A Ga atom (bonded to 6 O; to 5 O without the defect; 2.41 Å from the defect) at interstitial H (charge -1; as a hydroxyl; nearest metals Ga at 2.4 Å, Ga at 2.5 Å, Zn at 2.5 Å, Ga at 2.6 Å and In at 2.7 Å) in amorphous InGaZnO4 (cooled at 3 K/ps) was studied in r2SCAN (remark: not checked against measurements; a learned potential made the glass; metals trap two of the electrons, and in HSE06 such forms are almost never as stable as charge +1; includes a lasting rearrangement of the glass; without the cell's charged background, about 0.2 eV higher per unit of positive charge; with the core hole its sign may differ), where its initial-state Ga 1s core-level shift (CLS) from the mean Ga binding energy in the defect-free film equals -0.06 eV and its initial-state Ga 1s core-level binding energy shift relative to the same atom in the defect-free structure equals -0.09 eV.